Simulation summary

IrAl3 [P63/mmc], -4.5% biaxial strain in the (0001) plane / SevenNet-l3i5 (machine-learned potential) / E_strained − E_unstrained: 68.24 meV/atom / average of the two in-plane principal stresses (tension taken as positive): -16.48 GPa
Sn3In [I4/mmm, tetragonal] / DFT-r2SCAN (remark: doubtful) / atomic volume: 27.1 Å³ per atom
SrCd2Si2 [I4/mmm] / DFT (LDA) / near-Fermi-level density of states (DOS, window half-width ≈ 0.2 eV): 0.279 states/eV per atom
zinc-blende ZnS [F-43m, cubic], +1.5% uniaxial strain along [111] / PBE+D3 / E_strained − E_unstrained: 1.844 meV/atom / uniaxial stress (+ tensile, − compressive): 1.894 GPa
ordered Sn0.25Si0.75 [P3m1, trigonal], on the lattice of GeSi3 / DFT-PBEsol / near-Fermi-level density of states (DOS, window half-width ≈ 0.2 eV): 0.126 states/eV per atom
ordered Sc0.5Ga0.5N [R-3m, rhombohedral] / LAK / electron band mass: 0.54 m_e
ordered Mg0.75Zn0.25Se [P-43m, cubic] / DFT-PBEsol / birefringence n∥ − n⊥ relative to the optic axis: 0.000
BAl2As3 [P3m1, trigonal] / PET-OMAD-S (machine-learned potential) / G_VRH: 43.33 GPa / Young's modulus E in the Hill approximation: 109.9 GPa / elastic stiffness constant C11: 134.2 GPa / elastic stiffness constant C12: 46.60 GPa / elastic stiffness constant C13: 44.10 GPa / elastic stiffness constant C33: 177.2 GPa